Computed values

CuAu-I ordered GaInAs₂ in P-4m2, tantalum dopant on a gallium site, In and Ga in alternate (001) planes (the real alloy is mostly random), charge +2, atom: Ga with 4 As at 2.46 to 2.56 Å, 4.2 Å from the defect | HSE06 ΔSCF on r2SCAN geometries (remark: such values missed their lab check, which had only other elements; one k-point can split like atoms by about 0.3 eV) | E_B(Ga 2p) − E_B(Ga 2p, perfect crystal) 0.49 eV
amorphous Ga-Zn oxide (Ga:Zn = 2:1), Ga atom (neighbours O at 1.79, 1.84, 1.86 and 1.92 Å; nearest metal Ga at 2.86 Å; 3.55 Å from the defect) at an O vacancy (charge +2; the missing O was bonded to 3 Ga; nearest metals Ga at 2.0 Å, Ga at 2.5 Å, Ga at 3.1 Å, Ga at 3.5 Å and Ga at 3.5 Å) | HSE06 ΔSCF on r2SCAN geometries (remark: not checked against measurements; a learned potential made the glass; without the cell's charged background, about 0.2 eV higher per unit of positive charge) | Ga 2p BE shift vs. mean Ga BE of the defect-free film 0.09 eV
amorphous gallium zinc oxide with an atomic Ga:Zn ratio of 5:1, Ga atom (with a share of the trapped electrons; neighbours O at 1.87, 1.87 and 1.94 Å; nearest metal Ga at 2.39 Å; 1.63 Å from the defect) at an O vacancy with one H 2.2 Å away (charge -1; as H on metal; the missing O was bonded to 2 Ga and 1 Zn; the metals nearest to the vacant site are Ga at 1.6 Å, Ga at 1.7 Å, Zn at 2.4 Å, Ga at 3.0 Å and Ga at 3.1 Å) | HSE06 ΔSCF on r2SCAN geometries (remark: not checked against measurements; a learned potential made the glass; metals trap two of the electrons; without the cell's charged background, about 0.2 eV higher per unit of positive charge) | Ga 2p BE shift vs. mean Ga BE of the defect-free film -0.29 eV
SiO₂/GaN stack with interfaces on the polar GaN faces, Ga atom (bonded to 3 N at 1.87 to 1.89 Å; 3.1 Å from the defect's centre; 1.1 Å into the GaN from the interface at the Ga face (0001) of GaN) at an O vacancy with added F (charge +1; 1.0 Å into the amorphous SiO2 from the interface at the Ga face (0001) of GaN) in a stack | HSE06 ΔSCF (remark: atoms' shifts narrowly missed their lab check; one small model of the interface) | Ga 2p core-level shift (CLS) referenced to the same atom in the defect-free cell 0.73 eV
SiO₂/Al₀.₂₅Ga₀.₇₅N stack with interfaces on the polar Al₀.₂₅Ga₀.₇₅N faces, Ga atom (bonded to 3 N at 2.17 to 2.27 Å; 0.0 Å from the defect's centre; 0.2 Å into the Al0.25Ga0.75N from the interface at the metal face (0001) of Al0.25Ga0.75N) at a Ga dangling bond (backed by three N) (charge -1; 0.2 Å into the Al0.25Ga0.75N from the interface at the metal face (0001) of Al0.25Ga0.75N) in a stack | PBEsol ΔSCF on HSE06 geometries (remark: atoms' shifts narrowly missed their lab check; one small model of the interface) | Ga 2p core-level shift (CLS) referenced to the same atom in the defect-free cell -1.32 eV | initial-state component of the Ga 2p CLS vs. the same atom in the defect-free cell -1.04 eV | contribution of final-state screening to the gallium 2p XPS shift compared with the same atom without the defect -0.28 eV
amorphous SiO₂ film on amorphous InGaZnO₄, Ga atom (bonded to 4 O at 1.83 to 1.90 Å; 2.4 Å from the defect's centre; 6.0 Å into the amorphous InGaZnO4 from the other interface) at an O vacancy with added H (charge +3; 6.3 Å into the amorphous InGaZnO4 from the interface) in a stack | PBEsol ΔSCF on HSE06 geometries (remark: atoms' shifts narrowly missed their lab check; one small model of the interface; includes a wider rearrangement of the stack; an unsure alignment; atoms move off their sites; the passivant doesn't stay bonded at the defect) | Ga 2p core-level shift (CLS) referenced to the same atom in the defect-free cell 0.83 eV | initial-state component of the Ga 2p CLS vs. the same atom in the defect-free cell 0.80 eV | contribution of final-state screening to the gallium 2p XPS shift compared with the same atom without the defect 0.03 eV
non-crystalline Ga₂O₃, Ga atom (with a share of the trapped electrons; neighbours O at 1.88, 1.91 and 1.94 Å; nearest metal Ga at 2.50 Å; 1.63 Å from the defect) at an O vacancy (charge 0; the missing O was bonded to 3 Ga; nearest metals Ga at 1.5 Å, Ga at 1.6 Å, Ga at 2.1 Å, Ga at 3.2 Å and Ga at 3.4 Å) | LAK ΔSCF on r2SCAN geometries (remark: not checked against measurements; a learned potential made the glass) | Ga 2p BE shift vs. mean Ga BE of the defect-free film -0.42 eV
commensurately strained Al₀.₂₅Ga₀.₇₅N on (0001) GaN, Ga atom (bonded to 3 N at 1.96 to 2.01 Å; 1.9 Å from the defect's centre; 1.6 Å into the Al0.25Ga0.75N from the interface at the Ga face (0001) of GaN) at an N vacancy (charge 0; spin moment 1 μB; 1.0 Å into the Al0.25Ga0.75N from the interface at the Ga face (0001) of GaN) in a stack | r2SCAN ΔSCF on HSE06 geometries (remark: atoms' shifts narrowly missed their lab check; one small model of the interface; the alloy is an ordered stand-in; the mean of any spin-split line) | Ga 2p core-level shift (CLS) referenced to the same atom in the defect-free cell -0.25 eV